At the DFT-PBEsol level, diffusion of the interstitial Al in bulk rock-salt TiN (remark: not checked against measurements) shows a diffusion barrier of 1.89 eV.
According to DFT-PBEsol, diffusion of the Rh self-interstitial in bulk CsCl-type RhAl (remark: not checked against measurements) has a diffusion barrier of 0.54 eV.
According to DFT (r2SCAN), yttrium-on-aluminum-site plus aluminum monovacancy pair in Al2Y in Fd-3m, No. 227 (remark: this method missed its lab check on diffusion in compounds) has an activation energy for migration of 1.57 eV and an activation enthalpy of diffusion, ΔH_f + ΔH_m, at stoichiometry and 300 °C of 4.85 eV.
At the DFT (r2SCAN) level, diffusion of the Mo vacancy along the coincidence interface of tetragonal MoSi2(110) with Ru(0001) (7:19 surface unit cells, twist angle 4.2°, in-plane strain in Ru of 1.6% and 1.3%) (remark: this method missed its lab check; an idealized interface) shows a migration barrier E_m, [-111] direction of 3.58 eV, an in-plane hopping barrier perpendicular to [-111] of 3.58 eV, a lowest activation energy for migration along the boundary minus that in the bulk of -2.32 eV and a migration barrier in the easiest direction minus the bulk's, plus the segregation energy of -4.06 eV.
At the hybrid DFT (HSE06) level, migration of the Zn interstitial in gallium nitride (path: the lowest for long-range travel within one plane, charge +2) (remark: not checked against measurements) shows an activation energy for migration of 1.14 eV.
According to DFT-PBEsol, Cu-vacancy-assisted migration of Cu-site Ag in copper (path: the lowest for long-range travel) has an activation energy for migration of 0.82 eV.
According to RPBE, V_Rh at the fcc Rh(311) surface (unreconstructed surface, larger 165-site supercell) (remark: the same calculation in r2SCAN missed its lab check on pure metals' adatoms) has a hopping barrier along [0-11] of 1.00 eV and an E_m⊥, migration barrier perpendicular to the [0-11] direction of 1.39 eV.
At the DFT-PBEsol level, migration of the Ge interstitial in aluminum nitride (path: the lowest for long-range travel within one plane, charge 0) (remark: not checked against measurements) shows an activation energy for migration of 1.01 eV.
At the RPBE level, diffusion of the interstitial H along the Σ3 (111)[1-10] symmetric tilt grain boundary in CsCl-type RuAl (remark: not checked against measurements) shows a migration barrier E_m, [1-10] direction of 0.29 eV, a migration barrier E_m, [11-2] direction of 0.29 eV, a lowest activation energy for migration along the boundary minus that in the bulk of 0.10 eV and a migration barrier in the easiest direction minus the bulk's, plus the segregation energy of 0.05 eV.
At the DFT-PBEsol level, the Si vacancy on Si-terminated C49 HfSi2(021) (top atoms shifted to the lowest form found in the cut's own cell) (remark: the same calculation in r2SCAN missed its lab check on pure metals' adatoms; a lower path may exist) shows an E_m⊥, migration barrier perpendicular to the [100] direction of 2.02 eV and an activation energy for diffusion perpendicular to [100] (formation + migration), stoichiometric crystal at 300 °C of 2.84 eV.
According to RPBE, the Al adatom on Al-terminated D513 Cu2Al3(0001) (top atoms shifted to the lowest form found in the cut's own cell) (remark: the same calculation in r2SCAN missed its lab check on pure metals' adatoms; this form of the face wouldn't be stable in equilibrium) has a hopping barrier of 0.72 eV.
According to optB86b-vdW on r²SCAN geometries, migration of the Pt interstitial in hafnium nitride in Fm-3m, No. 225 (remark: not checked against measurements) has an activation energy for migration in three dimensions of 2.24 eV, an E_sol of Pt at the highest saddle point (μ_Pt = E_bulk) of 10.98 eV, a ΔE (true interstitial − most stable form, on a host atom's site) of 1.73 eV and a direct interstitial hopping barrier (no intermediate substitutional configuration) of 0.51 eV.
At the DFT (r2SCAN) level, vacancy-mediated migration of Ti in zirconium nitride in Fm-3m, No. 225 (substituting for Zr, as a complex with a vacant Zr site) (remark: not checked against measurements; activation energies built on it missed their lab check) shows an activation energy for migration in three dimensions of 3.93 eV and an energy of the highest solute–vacancy exchange transition state above the lowest-energy solute–vacancy pair of 3.42 eV.
At the DFT-PBEsol level, Si-vacancy-assisted migration of Si-site Al in silicon (path: the lowest for long-range travel, charge 0) shows an activation energy for migration of 1.43 eV.
According to DFT-PBEsol, Co-vacancy-assisted migration of Co-site Pt in fluorite-type cobalt disilicide (path: the lowest for long-range travel) (remark: not checked against measurements) has an activation energy for migration of 2.84 eV.
At the DFT (r2SCAN) level, a Mo-site vacancy in pentamolybdenum trisilicide in I4/mcm, No. 140 (remark: this method missed its lab check on diffusion in compounds; a lower path may exist) shows a migration barrier in the basal plane of 4.56 eV and an activation energy for diffusion in the basal plane (formation + migration), stoichiometric crystal at 300 °C of 5.68 eV.
At the DFT (r2SCAN) level, an Al self-interstitial in AuAl in P21/m, No. 11 (β = 92°) (remark: this method missed its lab check on diffusion in compounds; a lower path may exist) shows an energy barrier for defect migration across (100) of 0.54 eV, an activation energy of diffusion, formation plus migration, across (100), stoichiometric crystal at 300 °C of 2.50 eV, a migration energy along the b axis of 0.10 eV, a b-axis diffusion activation energy, E_f + E_m, stoichiometric crystal at 300 °C of 2.06 eV, an energy barrier for defect migration across (001) of 0.75 eV and an activation energy of diffusion, formation plus migration, across (001), stoichiometric crystal at 300 °C of 2.71 eV.
According to DFT-PBEsol, diffusion of the Ni self-interstitial in bulk CsCl-type NiAl (remark: not checked against measurements) has a diffusion barrier of 0.20 eV.
According to hybrid DFT (HSE06), migration of the Ta interstitial in ordered Hf0.5Zr0.5O2 in Pc, No. 7 (an ordered alloy, path: the lowest for long-range travel along one line, charge +2) (remark: not checked against measurements) has an activation energy for migration of 2.78 eV.
According to DFT-PBEsol, the Os adatom on Al-terminated CsCl-type OsAl(100) (ideal cut, lowest-energy termination) (remark: the same calculation in r2SCAN missed its lab check on pure metals' adatoms) has a hopping barrier of 1.63 eV and an effective diffusion barrier, formation energy plus migration barrier, stoichiometric crystal at 300 °C of 3.79 eV.
At the RPBE on r²SCAN geometries level, migration of the Au interstitial in nickel monosilicide in Pnma, No. 62 (lattice constants ordered as b < a < c) (remark: not checked against measurements) shows an activation energy for migration in the [010] direction of 2.17 eV, a migration energy in the (100) plane of 2.30 eV, an activation energy for migration in three dimensions of 2.47 eV and an E_sol of Au at the highest saddle point (μ_Au = E_bulk) of 4.26 eV.
At the DFT-PBEsol level, aluminum-on-copper-site plus copper monovacancy pair in CuAl in C2/m, No. 12 (β = 125°) (remark: the same calculation in r2SCAN missed its lab check on diffusion in compounds; a lower path may exist) shows an energy barrier for migration in the a direction, E_m of 1.45 eV, an E_a for diffusion ∥ a, including the formation energy, stoichiometric material at 300 °C of 2.24 eV, an a-direction migration barrier E_m (reference: lowest metastable intermediate on the path) of 1.36 eV, a migration energy along the b axis of 1.36 eV, a b-axis diffusion activation energy, E_f + E_m, stoichiometric crystal at 300 °C of 2.15 eV and an E_m (∥ b) from the lowest metastable minimum on the path of 1.23 eV.
According to DFT (r2SCAN), vacancy-mediated migration of Li in tungsten disilicide in I4/mmm, No. 139 (substituting for Si, as a complex with a vacant Si site) (remark: not checked against measurements; activation energies built on it missed their lab check) has a migration energy in the (001) plane of 0.42 eV, an upper limit on the migration energy for diffusion in all three dimensions of 2.13 eV and an energy of the highest solute–vacancy exchange transition state above the lowest-energy solute–vacancy pair of 0.27 eV.
According to DFT (r2SCAN), migration of the Al vacancy in titanium trialuminide in I4/mmm, No. 139 (matrix self-diffusion) (remark: not checked against measurements; an upper bound; activation energies built on it missed their lab check) has a migration energy in the (001) plane of 0.93 eV and an upper limit on the migration energy for diffusion in all three dimensions of 1.33 eV.